Calculated properties

[HSE06 hybrid DFT] Ir₃Ge [I4/mcm], (101) surface, 6.6 Å thick film: work function φ = 4.91 eV
[DFT (PBEsol)] Sc2PAs [R-3m], (11-20) surface, 7.5 Å film: work function φ = 4.18 eV
[DFT-LDA] Ir₅Rh₄ [Immm], (001) surface, 11.4 Å thick film: work function φ = 5.38 eV
[BLYP] TiMnSb [P4/nmm], (100) surface, 10.2 Å thick film (remark: doubtful): work function φ = 3.33 eV
[DFT (PBEsol)] VRuAg2 [P4/nmm], (100) surface, 8.8 Å film: work function φ = 4.31 eV
[r2SCAN meta-GGA] YSiO [R3̄m], (112̄0) surface, 5.6 Å thick film (remark: doubtful): work function φ = 3.43 eV
[r2SCAN meta-GGA] CuIn₂Sn₂ [C2/c], (110) surface, 11.2 Å thick film: work function φ = 4.19 eV
[DFT-LDA] L21 TiCo₂Sn, (110) surface, 8.5 Å thick film (remark: doubtful): work function φ = 4.22 eV
[r2SCAN meta-GGA] Pd₇GaAs₂ [I4/mmm], (100) surface, 5.9 Å thick film: work function φ = 4.54 eV
[r2SCAN meta-GGA] ThPd₂Ge₂ [I4/mmm], (100) surface, 4.3 Å thick film: work function φ = 4.43 eV
[vdW-DF3-opt1] Hf₅Fe₄Zn [P4/mmm], (110) surface, 8.8 Å thick film: work function φ = 4.45 eV
[DFT (PBEsol)] Ti₃Fe₂Pd, (110) slab, slab thickness of about 8 Å, surface indexed in the ordered cell: work function φ = 4.36 eV